{"compound": "orthorhombic Th4Sb3N4", "space_group": "Amm2, no. 38", "method": "DFT (r2SCAN)", "plasma frequency [eV]": 2.94, "Fermi velocity v_F (rms) [×10⁵ m/s]": 7.48, "figure of merit ρ_0λ [×10⁻¹⁶ Ω m²]": 45.0, "smallest intraband plasma frequency [eV]": 0.45, "maximum plasma frequency [eV]": 3.69, "ρλ product along the best axis [×10⁻¹⁶ Ω m²]": 27.9}
{"compound": "orthorhombic YPtAl2", "space_group": "Pnma, no. 62", "method": "DFT (r2SCAN)", "plasma frequency [eV]": 2.83, "Fermi velocity v_F (rms) [×10⁵ m/s]": 4.74, "figure of merit ρ_0λ [×10⁻¹⁶ Ω m²]": 30.5, "smallest intraband plasma frequency [eV]": 2.06, "maximum plasma frequency [eV]": 3.83, "ρλ product along the best axis [×10⁻¹⁶ Ω m²]": 17.5}
{"compound": "HfNb2Fe9", "space_group": "R-3m", "method": "DFT (r2SCAN)", "plasma frequency [eV]": 2.62, "Fermi velocity v_F (rms) [×10⁵ m/s]": 2.41, "figure of merit ρ_0λ [×10⁻¹⁶ Ω m²]": 18.9, "smallest intraband plasma frequency [eV]": 2.16, "maximum plasma frequency [eV]": 2.82, "ρλ product along the best axis [×10⁻¹⁶ Ω m²]": 16.4}
{"compound": "orthorhombic Fe3NiP2", "space_group": "Pmc2_1, no. 26", "method": "DFT (r2SCAN)", "plasma frequency [eV]": 1.87, "Fermi velocity v_F (rms) [×10⁵ m/s]": 1.97, "figure of merit ρ_0λ [×10⁻¹⁶ Ω m²]": 30.2, "smallest intraband plasma frequency [eV]": 1.76, "maximum plasma frequency [eV]": 2.06, "ρλ product along the best axis [×10⁻¹⁶ Ω m²]": 26.4}
{"compound": "trigonal CaLa2As3", "space_group": "P-3m1, no. 164", "method": "r²SCAN+rVV10", "plasma frequency [eV]": 2.59, "Fermi velocity v_F (rms) [×10⁵ m/s]": 2.72, "figure of merit ρ_0λ [×10⁻¹⁶ Ω m²]": 22.5, "smallest intraband plasma frequency [eV]": 2.32, "maximum plasma frequency [eV]": 2.71, "ρλ product along the best axis [×10⁻¹⁶ Ω m²]": 21.5}
{"compound": "Sr2Pt4Ga3Sb", "space_group": "P-4m2", "method": "DFT (r2SCAN)", "plasma frequency [eV]": 4.22, "Fermi velocity v_F (rms) [×10⁵ m/s]": 6.19, "figure of merit ρ_0λ [×10⁻¹⁶ Ω m²]": 18.2, "smallest intraband plasma frequency [eV]": 2.43, "maximum plasma frequency [eV]": 4.88, "ρλ product along the best axis [×10⁻¹⁶ Ω m²]": 13.8}
{"compound": "tetragonal Ca5Rh2Ag", "space_group": "I4/mcm, no. 140", "method": "DFT (r2SCAN)", "plasma frequency [eV]": 2.33, "Fermi velocity v_F (rms) [×10⁵ m/s]": 3.39, "figure of merit ρ_0λ [×10⁻¹⁶ Ω m²]": 32.9, "smallest intraband plasma frequency [eV]": 2.32, "maximum plasma frequency [eV]": 2.35, "ρλ product along the best axis [×10⁻¹⁶ Ω m²]": 31.1}
{"compound": "cubic NbFe4Pd", "space_group": "F-43m, no. 216", "method": "DFT (r2SCAN)", "plasma frequency [eV]": 2.78, "Fermi velocity v_F (rms) [×10⁵ m/s]": 3.36, "figure of merit ρ_0λ [×10⁻¹⁶ Ω m²]": 25.7, "current spin polarization [%]": 55}
{"compound": "Pd2SbTe2", "space_group": "C2/m", "method": "DFT (r2SCAN)", "plasma frequency [eV]": 5.64, "Fermi velocity v_F (rms) [×10⁵ m/s]": 7.66, "figure of merit ρ_0λ [×10⁻¹⁶ Ω m²]": 12.6, "smallest intraband plasma frequency [eV]": 4.02, "maximum plasma frequency [eV]": 6.57, "ρλ product along the best axis [×10⁻¹⁶ Ω m²]": 9.53}
{"compound": "orthorhombic SrIn4Ga", "space_group": "Cmcm, no. 63", "method": "DFT (r2SCAN)", "plasma frequency [eV]": 4.64, "Fermi velocity v_F (rms) [×10⁵ m/s]": 7.29, "figure of merit ρ_0λ [×10⁻¹⁶ Ω m²]": 17.9, "smallest intraband plasma frequency [eV]": 4.00, "maximum plasma frequency [eV]": 5.30, "ρλ product along the best axis [×10⁻¹⁶ Ω m²]": 13.8}
{"compound": "monoclinic Y2AlGe6", "space_group": "C2/m, no. 12", "method": "DFT (r2SCAN)", "plasma frequency [eV]": 3.19, "Fermi velocity v_F (rms) [×10⁵ m/s]": 5.74, "figure of merit ρ_0λ [×10⁻¹⁶ Ω m²]": 30.7, "smallest intraband plasma frequency [eV]": 2.15, "maximum plasma frequency [eV]": 3.72, "ρλ product along the best axis [×10⁻¹⁶ Ω m²]": 23.5}
{"compound": "orthorhombic Y6Pd5Sn", "space_group": "Cmmm, no. 65", "method": "DFT (r2SCAN)", "plasma frequency [eV]": 3.70, "Fermi velocity v_F (rms) [×10⁵ m/s]": 4.32, "figure of merit ρ_0λ [×10⁻¹⁶ Ω m²]": 16.9, "smallest intraband plasma frequency [eV]": 3.58, "maximum plasma frequency [eV]": 3.91, "ρλ product along the best axis [×10⁻¹⁶ Ω m²]": 15.8}
{"compound": "SrCuP", "space_group": "P63/mmc", "method": "DFT (r2SCAN)", "plasma frequency [eV]": 0.66, "Fermi velocity v_F (rms) [×10⁵ m/s]": 2.65, "figure of merit ρ_0λ [×10⁻¹⁶ Ω m²]": 343, "smallest intraband plasma frequency [eV]": 0.34, "maximum plasma frequency [eV]": 0.77, "ρλ product along the best axis [×10⁻¹⁶ Ω m²]": 264}
{"compound": "La2Rh2Ir5", "space_group": "R-3m", "method": "DFT (r2SCAN)", "plasma frequency [eV]": 3.26, "Fermi velocity v_F (rms) [×10⁵ m/s]": 3.01, "figure of merit ρ_0λ [×10⁻¹⁶ Ω m²]": 15.2, "smallest intraband plasma frequency [eV]": 2.45, "maximum plasma frequency [eV]": 3.59, "ρλ product along the best axis [×10⁻¹⁶ Ω m²]": 12.9}
{"compound": "Sr2Rh5Si4", "space_group": "Fmmm", "method": "DFT (r2SCAN)", "plasma frequency [eV]": 3.96, "Fermi velocity v_F (rms) [×10⁵ m/s]": 4.72, "figure of merit ρ_0λ [×10⁻¹⁶ Ω m²]": 16.3, "smallest intraband plasma frequency [eV]": 2.57, "maximum plasma frequency [eV]": 5.72, "ρλ product along the best axis [×10⁻¹⁶ Ω m²]": 8.78}
{"compound": "LaPdGeSi", "space_group": "Cmcm", "method": "DFT (r2SCAN)", "plasma frequency [eV]": 4.33, "Fermi velocity v_F (rms) [×10⁵ m/s]": 6.22, "figure of merit ρ_0λ [×10⁻¹⁶ Ω m²]": 17.5, "smallest intraband plasma frequency [eV]": 3.26, "maximum plasma frequency [eV]": 4.89, "ρλ product along the best axis [×10⁻¹⁶ Ω m²]": 14.7}